Simulation summary

1. Si₃CGe₂ (space group P3m1): GGA-PBE (remark: doubtful: it includes the strain energy of another functional's geometry) formation energy per atom 0.4 eV atom⁻¹
2. AlBNP (space group P3m1), tin dopant on an aluminum site, substitution level 1/9: MACE-MPA-0+D3(BJ) (machine-learned potential) substitution energy 1.5 eV
3. rutile TiO2 (space group P42/mnm), (110) surface, 12.9 Å film: LDA EA 5.7 eV [measured: TiO2 (rutile, P42/mnm): electron affinity 4 eV]
4. Cs₆O₂ICl(11-20) surface (space group P-6m2), 8.1 Å thick film: SCAN (remark: doubtful: it includes the strain energy of another functional's geometry) specific surface energy 0.1 J/m2
5. TaNb₂Ru₉(0001) surface (space group P-3m1), 6.7 Å thick film: GGA-PBEsol average nearest-neighbor distance ⟨dNN⟩ 2.649 angstrom, z_max − z_min of the slab's atomic positions 4.308 angstrom, shortest interatomic distance d_min 2.629 angstrom
6. Si₈C₅Ge₃ (space group P-4), neutral carbon vacancy (site 4 of 4), cell size N_atoms = 32: GGA-PBE calculated electronic gap between occupied and empty levels 0.000 eV
7. TiNi3Al2 (space group P-3m1), (11-20) surface, 4.1 Å film: GGA-PBE calculated energy gap 0.0 eV
8. Cs₂PbCdBr₂Cl₄ (space group P4/mmm): GGA-PBE cell volume per atom 36 Å³/atom
9. BiSbS2Br2 (space group Pmn21): PET-OMat-S+D3(BJ) (machine-learned potential) formation energy per atom -0.7 eV atom⁻¹
10. TiMoS₂Se₂ (space group P3m1), antimony dopant on a titanium site, substitution level 1/4: PBE+D3(BJ) DOS near EF (about ±0.4 eV) 0.317 states/eV per atom
11. TaNbTe₈ (space group P422): GGA-PBE cell volume per atom 30 Å³/atom
12. rutile germanium dioxide(100) surface, 13.3 Å thick film: LDA ionisation energy 8.4 eV